orthorhombic NiPd2 [#71], j: 0.1, double counting: fixed, bands: pbesol, kelvin: 600 by PBEsol+DMFT at 600 K with J = 0.1 eV and a fixed double counting, paramagnetic → DMFT-calculated electronic gap of the paramagnet 0.0 eV, DMFT quasiparticle mass enhancement m*/mb 2.00, Sommerfeld constant per formula unit calculated within DMFT 32.1 mJ/(mol K²), DMFT long-time local moment along one axis in the paramagnetic state, maximum over sites 0.70 μ_B, maximum instantaneous local moment along a single axis (DMFT) 1.03 μ_B
awaruite (FeNi3), double counting: fixed, bands: r2scan, kelvin: 600 by r²SCAN+DMFT at 600 K with a fixed double counting, paramagnetic → DMFT-calculated electronic gap of the paramagnet 0.0 eV, DMFT long-time local moment along one axis in the paramagnetic state, maximum over sites 2.51 μ_B, maximum instantaneous local moment along a single axis (DMFT) 2.75 μ_B
cubic Fe4Co3Ni [#229], double counting: fixed, bands: pbesol, kelvin: 600 by PBEsol+DMFT at 600 K with a fixed double counting, paramagnetic → DMFT-calculated electronic gap of the paramagnet 0.0 eV, DMFT long-time local moment along one axis in the paramagnetic state, maximum over sites 2.42 μ_B, maximum instantaneous local moment along a single axis (DMFT) 2.69 μ_B
tetragonal TaNb4Fe4P4 [#87], double counting: fixed, bands: pbesol, kelvin: 600 by PBEsol+DMFT at 600 K with a fixed double counting, paramagnetic → DMFT-calculated electronic gap of the paramagnet 0.0 eV, DMFT quasiparticle mass enhancement m*/mb 1.65, Sommerfeld constant per formula unit calculated within DMFT 55.0 mJ/(mol K²), DMFT long-time local moment along one axis in the paramagnetic state, maximum over sites 0.66 μ_B, maximum instantaneous local moment along a single axis (DMFT) 1.87 μ_B
Mn2GeC [P63/mmc], double counting: fixed, bands: pbesol, kelvin: 600 by PBEsol+DMFT at 600 K with a fixed double counting, paramagnetic → DMFT-calculated electronic gap of the paramagnet 0.0 eV, DMFT quasiparticle mass enhancement m*/mb 3.63, Sommerfeld constant per formula unit calculated within DMFT 73.5 mJ/(mol K²), DMFT long-time local moment along one axis in the paramagnetic state, maximum over sites 1.46 μ_B, maximum instantaneous local moment along a single axis (DMFT) 2.36 μ_B
orthorhombic Ca3CuNi2N3 [#66], double counting: fixed, bands: pbesol, kelvin: 600 by PBEsol+DMFT at 600 K with a fixed double counting, paramagnetic → DMFT-calculated electronic gap of the paramagnet 0.0 eV, DMFT quasiparticle mass enhancement m*/mb 2.48, Sommerfeld constant per formula unit calculated within DMFT 45.0 mJ/(mol K²), DMFT long-time local moment along one axis in the paramagnetic state, maximum over sites 0.51 μ_B, maximum instantaneous local moment along a single axis (DMFT) 1.09 μ_B
tetragonal Mn2IrPd [#123], double counting: fixed, kelvin: 600 by r²SCAN+DMFT at 600 K with a fixed double counting, paramagnetic → DMFT-calculated electronic gap of the paramagnet 0.0 eV, DMFT long-time local moment along one axis in the paramagnetic state, maximum over sites 3.58 μ_B, maximum instantaneous local moment along a single axis (DMFT) 3.75 μ_B
MgCoRh2 [Fm-3m], double counting: fixed, bands: r2scan, kelvin: 600 by r²SCAN+DMFT at 600 K with a fixed double counting, paramagnetic → DMFT-calculated electronic gap of the paramagnet 0.0 eV, DMFT long-time local moment along one axis in the paramagnetic state, maximum over sites 1.47 μ_B, maximum instantaneous local moment along a single axis (DMFT) 1.88 μ_B
tetragonal FePdAs [#129], j: 0.4, double counting: fixed, bands: r2scan, kelvin: 600 by r²SCAN+DMFT at 600 K with J = 0.4 eV and a fixed double counting, paramagnetic → DMFT-calculated electronic gap of the paramagnet 0.0 eV, DMFT long-time local moment along one axis in the paramagnetic state, maximum over sites 0.48 μ_B, maximum instantaneous local moment along a single axis (DMFT) 1.63 μ_B
hexagonal CoPdAs [#189], double counting: fixed, bands: r2scan, kelvin: 600 by r²SCAN+DMFT at 600 K with a fixed double counting, paramagnetic → DMFT-calculated electronic gap of the paramagnet 0.0 eV, DMFT quasiparticle mass enhancement m*/mb 1.36, Sommerfeld constant per formula unit calculated within DMFT 3.2 mJ/(mol K²), DMFT long-time local moment along one axis in the paramagnetic state, maximum over sites 0.14 μ_B, maximum instantaneous local moment along a single axis (DMFT) 1.40 μ_B
Pt2MnGa [I4/mmm], double counting: fixed, kelvin: 600 by r²SCAN+DMFT at 600 K with a fixed double counting, paramagnetic → DMFT-calculated electronic gap of the paramagnet 0.0 eV, DMFT long-time local moment along one axis in the paramagnetic state, maximum over sites 3.81 μ_B, maximum instantaneous local moment along a single axis (DMFT) 3.93 μ_B
tetragonal SmCoSi [#129], double counting: fixed, bands: r2scan, kelvin: 600 by r²SCAN+DMFT at 600 K with a fixed double counting, paramagnetic (remark: 4f levels left out; 4f moments left out) → DMFT-calculated electronic gap of the paramagnet 0.0 eV, maximum instantaneous local moment along a single axis (DMFT) 1.38 μ_B
monoclinic CrTaMo4Te6 [#6], double counting: fixed, bands: r2scan, kelvin: 600 by r²SCAN+DMFT at 600 K with a fixed double counting, paramagnetic → DMFT-calculated electronic gap of the paramagnet 0.0 eV, long-lived local magnetic moment (DMFT) 1.48 μ_B, instantaneous on-site magnetic moment m_inst (DMFT) 2.47 μ_B
tetragonal Co3Rh4Pt [#123], double counting: fixed, bands: r2scan, kelvin: 300 by r²SCAN+DMFT at 300 K with a fixed double counting, paramagnetic → DMFT-calculated electronic gap of the paramagnet 0.0 eV, DMFT long-time local moment along one axis in the paramagnetic state, maximum over sites 0.70 μ_B, maximum instantaneous local moment along a single axis (DMFT) 1.69 μ_B
orthorhombic Ni2FeSe3 [#59], double counting: fixed, kelvin: 600 by PBEsol+DMFT at 600 K with a fixed double counting, paramagnetic → DMFT-calculated electronic gap of the paramagnet 0.0 eV, long-lived local magnetic moment (DMFT) 2.00 μ_B, instantaneous on-site magnetic moment m_inst (DMFT) 2.51 μ_B
tetragonal La4NiTi2N7 [#107] by r²SCAN+DMFT at 600 K with a fixed double counting, paramagnetic → DMFT-calculated electronic gap of the paramagnet 0.0 eV, maximum instantaneous local moment along a single axis (DMFT) 1.35 μ_B, DMFT long-time local moment along one axis in the paramagnetic state, maximum over sites 0.73 μ_B
Mo6FeCo2B6 [Immm], double counting: fixed, bands: r2scan, kelvin: 600 by r²SCAN+DMFT at 600 K with a fixed double counting, paramagnetic → DMFT-calculated electronic gap of the paramagnet 0.0 eV, DMFT quasiparticle mass enhancement m*/mb 1.26, Sommerfeld constant per formula unit calculated within DMFT 25.5 mJ/(mol K²), DMFT long-time local moment along one axis in the paramagnetic state, maximum over sites 0.37 μ_B, maximum instantaneous local moment along a single axis (DMFT) 1.77 μ_B
tetragonal YThCoC2 [#107], double counting: fixed, bands: pbesol, kelvin: 600 by PBEsol+DMFT at 600 K with a fixed double counting, paramagnetic → DMFT-calculated electronic gap of the paramagnet 0.0 eV, DMFT quasiparticle mass enhancement m*/mb 2.48, Sommerfeld constant per formula unit calculated within DMFT 44.9 mJ/(mol K²), DMFT long-time local moment along one axis in the paramagnetic state, maximum over sites 1.07 μ_B, maximum instantaneous local moment along a single axis (DMFT) 1.69 μ_B
Nb2Mn [I4/mmm], double counting: fixed, bands: pbesol, kelvin: 600 by PBEsol+DMFT at 600 K with a fixed double counting, paramagnetic → DMFT-calculated electronic gap of the paramagnet 0.0 eV, DMFT quasiparticle mass enhancement m*/mb 1.20, Sommerfeld constant per formula unit calculated within DMFT 4.6 mJ/(mol K²), DMFT long-time local moment along one axis in the paramagnetic state, maximum over sites 0.20 μ_B, maximum instantaneous local moment along a single axis (DMFT) 1.90 μ_B
monoclinic VMn5C2 [#11], double counting: fixed, bands: pbesol, kelvin: 600 by PBEsol+DMFT at 600 K with a fixed double counting, paramagnetic → DMFT-calculated electronic gap of the paramagnet 0.0 eV, DMFT quasiparticle mass enhancement m*/mb 2.19, Sommerfeld constant per formula unit calculated within DMFT 52.1 mJ/(mol K²), DMFT long-time local moment along one axis in the paramagnetic state, maximum over sites 1.16 μ_B, maximum instantaneous local moment along a single axis (DMFT) 2.39 μ_B
tetragonal Fe7Co3Al10 [#123] by r²SCAN+DMFT at 600 K with a fixed double counting, paramagnetic → DMFT-calculated electronic gap of the paramagnet 0.0 eV, maximum instantaneous local moment along a single axis (DMFT) 1.87 μ_B, DMFT long-time local moment along one axis in the paramagnetic state, maximum over sites 1.08 μ_B
Zr2FeN [P63/mmc], double counting: fixed, bands: pbesol, kelvin: 600 by PBEsol+DMFT at 600 K with a fixed double counting, paramagnetic → DMFT-calculated electronic gap of the paramagnet 0.0 eV, DMFT quasiparticle mass enhancement m*/mb 2.17, Sommerfeld constant per formula unit calculated within DMFT 11.1 mJ/(mol K²), DMFT long-time local moment along one axis in the paramagnetic state, maximum over sites 0.89 μ_B, maximum instantaneous local moment along a single axis (DMFT) 1.98 μ_B
triclinic Co3GaGe3 [#2], double counting: fixed, bands: r2scan, kelvin: 600 by r²SCAN+DMFT at 600 K with a fixed double counting, paramagnetic → DMFT-calculated electronic gap of the paramagnet 0.0 eV, DMFT quasiparticle mass enhancement m*/mb 1.31, Sommerfeld constant per formula unit calculated within DMFT 2.7 mJ/(mol K²), DMFT long-time local moment along one axis in the paramagnetic state, maximum over sites 0.05 μ_B, maximum instantaneous local moment along a single axis (DMFT) 1.38 μ_B
tetragonal Ni2Pd3Au [#99] by PBEsol+DMFT at 600 K with a fixed double counting, paramagnetic → DMFT-calculated electronic gap of the paramagnet 0.0 eV, DMFT quasiparticle mass enhancement m*/mb 2.00, Sommerfeld constant per formula unit calculated within DMFT 64.8 mJ/(mol K²), maximum instantaneous local moment along a single axis (DMFT) 1.08 μ_B, DMFT long-time local moment along one axis in the paramagnetic state, maximum over sites 0.50 μ_B
orthorhombic Fe4CoPd6Pt7 [#25], double counting: fixed, kelvin: 600 by r²SCAN+DMFT at 600 K with a fixed double counting, paramagnetic → DMFT-calculated electronic gap of the paramagnet 0.0 eV, DMFT long-time local moment along one axis in the paramagnetic state, maximum over sites 2.85 μ_B, maximum instantaneous local moment along a single axis (DMFT) 3.01 μ_B
rhombohedral TiVN2 [#166], double counting: following, bands: r2scan, kelvin: 600 by r²SCAN+DMFT at 600 K, paramagnetic → DMFT-calculated electronic gap of the paramagnet 0.0 eV
cubic Sc4MgMn [#216], double counting: fixed, bands: r2scan, kelvin: 600 by r²SCAN+DMFT at 600 K with a fixed double counting, paramagnetic → DMFT-calculated electronic gap of the paramagnet 0.0 eV, DMFT quasiparticle mass enhancement m*/mb 1.07, Sommerfeld constant per formula unit calculated within DMFT 18.1 mJ/(mol K²), DMFT long-time local moment along one axis in the paramagnetic state, maximum over sites 0.32 μ_B, maximum instantaneous local moment along a single axis (DMFT) 1.94 μ_B
KNaTi2Te4 [P2/c], double counting: fixed, bands: r2scan, kelvin: 600 by r²SCAN+DMFT at 600 K with a fixed double counting, paramagnetic → DMFT-calculated electronic gap of the paramagnet 0.0 eV, DMFT long-time local moment along one axis in the paramagnetic state, maximum over sites 0.85 μ_B, maximum instantaneous local moment along a single axis (DMFT) 1.63 μ_B
trigonal Co3MnTa4Te8 [#156], double counting: fixed, bands: r2scan, kelvin: 600 by r²SCAN+DMFT at 600 K with a fixed double counting, paramagnetic → DMFT-calculated electronic gap of the paramagnet 0.0 eV, long-lived local magnetic moment (DMFT) 2.01 μ_B, instantaneous on-site magnetic moment m_inst (DMFT) 2.56 μ_B
hexagonal Ta12CrGa5C6 [#189], double counting: fixed, bands: r2scan, kelvin: 600 by r²SCAN+DMFT at 600 K with a fixed double counting, paramagnetic → DMFT-calculated electronic gap of the paramagnet 0.0 eV, DMFT quasiparticle mass enhancement m*/mb 1.19, Sommerfeld constant per formula unit calculated within DMFT 27.2 mJ/(mol K²), DMFT long-time local moment along one axis in the paramagnetic state, maximum over sites 0.70 μ_B, maximum instantaneous local moment along a single axis (DMFT) 2.08 μ_B
tetragonal YFeC [#131], double counting: fixed, bands: r2scan, kelvin: 600 by r²SCAN+DMFT at 600 K with a fixed double counting, paramagnetic → DMFT-calculated electronic gap of the paramagnet 0.0 eV
orthorhombic YThCrCoSi4 [#59], double counting: fixed, bands: r2scan, kelvin: 600 by r²SCAN+DMFT at 600 K with a fixed double counting, paramagnetic → DMFT-calculated electronic gap of the paramagnet 0.0 eV, long-lived local magnetic moment (DMFT) 1.95 μ_B, instantaneous on-site magnetic moment m_inst (DMFT) 2.71 μ_B